DFT results

When the bcc Mo(110)/CsCl-type RhAl(110) interface (stacking listed from the bottom, 4:2 coincidence supercell, up to 2.9% strain, close-packed rows aligned) is calculated with LAK + Landauer transport (remark: the same calculation in r2SCAN missed its lab check on sharp joins of pure metals; an idealized interface), the RA product is 4.41 fΩ m², the mean electron reflection probability for incidence from the lower Mo is 86.4 %, the averaged electron reflection probability from the overlying RhAl side is 57.4 % and the Landauer conductance per unit area is 0.1630 ×10¹⁵ S/m². We ran DD-PBE0 on HSE06 geometries on the nitrogen-copper pair (N_{O}–Cuᵢ) in alpha-quartz silica (q = -1, S = 1/2, approximately C1 symmetry) (remark: this charge is never the stable one) and found that its total copper spin population is 0.30 electrons, its total nitrogen spin population is 0.03 electrons, its total oxygen spin population is 0.40 electrons and its total silicon spin population is 0.27 electrons. We ran DFT-HSE06 on a zirconium substitutional on yttrium (Zr_{Y}) in cubic yttrium oxide (Ia-3) (lowest-energy configuration for each charge state) (remark: its two charges lie on unlike sites or axes; not checked against measurements) and found that its acceptor ionization energy (0/-1) is 5.35 eV, its pressure dependence of the (0/-1) level above EV, d(ET − EV)/dP is 31 meV/GPa and its pressure coefficient of EC − ε(0/-1) is -2 meV/GPa. We ran DFT-r2SCAN on polar orthorhombic (Pca2_1) Hf₀.₅Zr₀.₅O₂, Y on 12.5% of cation sites, Ce on 6.25% of cation sites, compensating O vacancies on 3.12% of O sites (stress-free, one Hf₁₃Zr₁₃Y₄Ce₂O₆₂ SQS, homogeneous ferroelectric reversal, oxygen shifting across the cation planes via the Pbcm phase) (remark: not checked against measurements; the polar phase is strongly distorted; a more distorted form of the stress-free polar phase is lower) and found that its ΔEsw (switching barrier) is 142.6 meV per formula unit, its energy difference between the reversed and initial states at fixed dopant positions is 48.4 meV per formula unit and its Ps along c (ΔP/2) is 75.1 μC cm⁻². When SiHF₂ on Si-terminated MnP-type RhSi(011), axes b < a < c is calculated with rev-vdW-DF2, the minimum adsorbate–surface Si–Rh distance is 2.32 angstrom, the minimum adsorbate–surface H–Rh distance is 1.78 angstrom, the maximum F-Si bond length within the adsorbate is 1.62 angstrom and the d(Si–H) in the adsorbate is 1.67 angstrom. When an O atom (bonded to 2 Ga; 3.32 Å from the defect) at interstitial H (charge -1; as a hydroxyl; nearest metals Zn at 2.4 Å, Zn at 2.6 Å, In at 2.8 Å, Zn at 3.2 Å and In at 3.3 Å) in InGaZnO₄ (amorphous, low density, 5.53 g/cm³) is calculated with HSE06 on r2SCAN geometries (remark: such values missed their lab check; a learned potential made the glass; metals trap two of the electrons, and in HSE06 such forms are almost never as stable as charge +1; the sign means little, as η is near 1), the ¹⁷O NMR quadrupolar coupling parameter C_Q is 5.23 MHz. We ran HSE06-D3(BJ)//r2SCAN+rVV10 on the reaction O-[C4H12NSi]* + Hf(MeCp)2Me(OMe) → O-Hf(MeCp)2(OMe)* + [C4H12NSi]Me (Hf(MeCp)2Me(OMe) = methoxo(methyl)bis(methylcyclopentadienyl)hafnium) at a full inhibitor layer of bis(dimethylamino)dimethylsilane (bound by SiMe2(NMe2)2 + H* → SiC4H12N* + C2H7N; 1.7 per nm²) on amorphous HfO₂ film surface with an areal OH density of 6.7/nm² (A = 1.19 nm² per cell) (remark: not checked against measurements; from a constrained structure, not a true saddle; one patch of a glass that a learned potential made; other bonds change too) and found that its apparent barrier (transition state vs. separated reactants) is 3.25 eV and its ΔE‡ (from the adsorbed state) is 4.09 eV. We ran r2SCAN+rVV10 on the etch step (*Si)Si(OH)3 + H2O(g) → *SiH + Si(OH)4(g) (H2O breaking the last Si-Si back bond; once the site has reacted with 2 H2O) on Si(111), with one H on each top Si atom (1.15 nm² cell) (remark: not checked against measurements) and found that its E_ads = E(surface + reactant) − E(surface) − E(reactant) is -0.52 eV. We ran DFT-r2SCAN on an O atom (bonded to 1 In and 2 Ga at 1.82 to 2.15 Å) in amorphous multicomponent oxide with In, Ga and Zn cations in a mole ratio of 1:3:2 (quenched, defect-free, sample ID 5) (remark: such values missed their lab check; a learned potential made the glass) and found that its ¹⁷O NMR quadrupolar coupling parameter C_Q is 5.54 MHz and its quadrupole asymmetry parameter η is 0.39. We ran DFT-HSE06 on O interstitial in an Pt(111)-electroded amorphous ZrO₂ stack (d = 0.9 Å from the electrode's outermost plane, interface 2, 9.9×10¹³ cm^-2) (remark: one site in one model; run without spin; not checked against measurements) and found that its defect formation energy at the electrode Fermi level, referenced to O₂ molecules is -1.17 eV. When the reconstructed clean β-Si₃N₄(0001) surface after replacement of 1.3 N atoms per nm² with 3 F each (surface area of 1.50 nm² per cell) is calculated with r2SCAN+rVV10 (remark: a rebuilt layer, which a real surface needn't reach), the energy of the highest occupied electronic state in the slab's upper half, with the vacuum level at zero is -6.91 eV and the lowest empty level of the top half of the slab, measured from vacuum is -3.69 eV. When an In atom (with a share of the trapped electrons; neighbours O at 2.13, 2.21, 2.22 and 2.42 Å; nearest metal Ga at 2.69 Å; 2.03 Å from the defect) at an O vacancy (charge 0; the missing O was bonded to 1 In, 1 Ga and 1 Zn; nearest metals Ga at 1.4 Å, Zn at 2.0 Å, In at 2.0 Å, In at 3.3 Å and Zn at 3.4 Å) in amorphous multicomponent oxide with In, Ga and Zn cations in a mole ratio of 2:3:1 is calculated with DFT-r2SCAN (remark: a learned potential made the glass), the increase in s-electron count within the atomic sphere relative to the same atom without the defect is 0.14. We ran r2SCAN ΔSCF on an O atom (neighbours Zn at 1.89 Å (which has 4 O), Zn at 1.94 Å (4 O), Zn at 1.98 Å (4 O), Zn at 2.08 Å (4 O)) in In-Zn-O in the amorphous phase (In:Zn at. ratio 1:3) (quenched, defect-free, sample ID 2) (remark: not checked against measurements; a learned potential made the glass) and found that its O 1s chemical shift in binding energy, referenced to the average of all O sites in the defect-free film is 0.53 eV. We ran DFT-HSE06 on the vacancy-fluorine pair (V_{Si}–Fᵢ) in 4H-silicon carbide (4H polytype, charge 0, spin 3/2, on the hexagonal site of Si, about Cs symmetry, nucleus: C with 4 Si at 1.87 to 1.89 Å, 2.87 Å from the atom with the most spin, mean of 3 alike) (remark: a state with opposed spins is lower; not HSE06's ground state) and found that its isotropic ¹³C hyperfine coupling constant is 6.27 MHz, its axial component b of the carbon-13 hyperfine tensor (A∥ = a + 2b) is 1.32 MHz, its net unpaired spin inside the atomic Voronoi polyhedron is 0.035 electrons, its integrated s spin density inside the atomic PAW sphere is 0.003 electrons and its Np↑ − Np↓ in the atom's PAW sphere is 0.019 electrons. When the gas-phase reaction CH3C(CH2)CCH → CH2CCCH + CH3 is calculated with a collision-limit estimate on ωB97M-V//PBE0-D3(BJ) with Lindemann falloff (remark: not checked against measurements), the decadic logarithm of the maximum rate coefficient in s⁻¹ at 300 °C in 100 Pa of N₂ is -15.9. When an O atom (bonded to O and Al of the surface) of adsorbed atomic O on am-Al₂O₃ with a surface F concentration of 7.2 at./nm² (adsorbed at a surface density of 0.90 × 10¹⁴ per cm²) is calculated with r2SCAN ΔSCF on r2SCAN+rVV10 geometries (remark: not checked against measurements; one small patch, and a learned potential made the glass; the surface is metastable, as it has a lower form; a bond of the surface opens; less sure, as electrons probably drifted into a level that the hole pulls down), the O 1s core-level shift with respect to O bound to 2 H atoms in gaseous H₂O is -1.15 eV and the screening contribution to the O 1s binding energy shift with respect to O bound to 2 H atoms in gaseous H₂O is -2.97 eV. When WI₂(ads) on Si-terminated WSi₂(112), tetragonal phase is calculated with rev-vdW-DF2 (remark: some starts fell apart, so it may be short-lived), the minimum adsorbate–surface W–Si distance is 2.49 angstrom, the shortest tungsten-tungsten bond from adsorbate to surface is 3.24 angstrom, the minimum adsorbate–surface I–Si distance is 2.70 angstrom and the d(W–I) in the adsorbate is 2.87 angstrom. We ran r2SCAN + Boltzmann transport with a constant mean free path on tetragonal CaZn₂Al₂ intermetallic (I4/mmm) (after r2SCAN structural relaxation) (remark: this method missed its lab check) and found that its 295 K Hall concentration (unsigned, from the mean Hall coefficient) is 3.88 ×10²² cm⁻³ and its ratio of Hall mobility to mean free path (in nm) at 295 K is 1.37 cm2/V·s. When the gas-phase reaction TaCl4(NEtMe) → TaCl3(NEtMe) + Cl is calculated with PBE0-D3(BJ), the bond dissociation enthalpy at 298 K is 363.6 kJ/mol and the reaction entropy change at 298 K, 1 bar is 133 J/(mol K). When the RuCl(CO)₃* → RuCl(CO)₂* + CO* step on ruthenium/silicon-terminated CsCl-type RuSi(110) is calculated with r2SCAN+rVV10//rev-vdW-DF2 (remark: this method puts whole depositions too far uphill), the ΔrE for separately adsorbed species is -0.52 eV. We ran DFT-HSE06 on H-decorated O vacancy near the interface of amorphous Al₂O₃ on amorphous InGaZnO₄ (5.1 Å from interface 1 on the amorphous Al₂O₃ side) (remark: one site in one model; the passivant doesn't stay bonded at the defect) and found that its net spin polarization N↑ − N↓ in charge state +3 is 0.00 Bohr magnetons, its shortest bond distance from the H atom, to a neighbouring O, charge state +3 is 0.967 angstrom and its partial charge of the hydrogen atom from intrinsic atomic orbitals, charge state +3 is 0.42 e. We ran rev-vdW-DF2 on the dissociation step *W(CH₃)₂(CH) → *W(CH₃)₂ + *CH on the (110) facet of W (remark: this method puts whole depositions too far uphill) and found that its ΔrE for separately adsorbed species is -0.48 eV. When CHCHCHCHCCHC(ads) → CCHCHCHCCHC(ads) + H(ads) on the Ir(111) surface is calculated with r2SCAN+rVV10//rev-vdW-DF2 (remark: the same calculation in rev-vdW-DF2 missed its lab check), the energy barrier for the surface reaction from the adsorbed initial state is 0.43 eV. When the reaction Si-H + HF → Si-F + H2 of one molecule with one Si-H bond in a-SiCN:H (21 at.% H, Si₄₆N₃₂C₂₆H₂₈) (at one 1.49 Å bond picked as typical, with the attacked Si bonded to H at 1.49, N at 1.87, C at 1.88 and C at 1.98 Å, and the leaving H to 1 Si, in the product) is calculated with r2SCAN+rVV10 (remark: the glass is a bond-switching model), the distance from the molecule-derived F to the attacked Si site is 1.62 angstrom.